Formula; Space group; Case; Method; Electronic DOS in a window of about ±0.4 eV centered on the Fermi energy [states/eV per atom]
Nb3MoCo3; P6mm; -; DFT-HSE06; 0.628
MgIn2Ga2; P4/mbm; substitutional Tl on the In site, substitution level 1/12; DFT-r2SCAN; 0.418
Ag3BiSe4; Pmn21; -; DFT-HSE06; 0.220
MgIn8; I4/mmm; substitutional Sn on the Mg site, substitution level 1/4; WC; 0.456
ZrTa2Si2; P4/mbm; Ti substituting for Zr, 1 in 6; DFT-PBEsol; 0.347
YSc2Zn; P4mm; neutral vacancy on the Sc sublattice (4-fold site), 32 atoms/cell; r2SCAN+SOC; 1.274
TiTa4NbC6; Pmm2; -; vdW-DF3-opt1; 0.328
Y4BiTe2S; Imma; -; OFR2; 0.496
TaWS3Se; Pm; substitutional Te on the S site (site 6 of 6), substitution level 1/12; rVV10; 0.504
MgYSc4; P4/mmm; substitutional La on the Y site, substitution level 1/4; DFT-r2SCAN; 1.488
Sc10In3Te3; P-62m; neutral Sc-on-In antisite, 32-atom cell; mBEEF; 0.871
Mg3Y3Cu2Ga; P31m; neutral Ga-on-Mg antisite, 27-atom cell; DFT (LDA); 0.705
YCuSi; Pmmm; substitutional Sb on the Si site, substitution level 1/8; DFT-HSE06; 0.363
LaIrSb; P31m; neutral Sb vacancy, 27-atom cell; OFR2; 0.421
ScNiAl4; P21/m; substitutional Ga on the Al site (4-fold site), substitution level 1/16; r2SCAN+SOC; 0.300
L21 ScCu2Ga; -; substitutional Lu on the Sc site, substitution level 1/8; BLYP; 0.356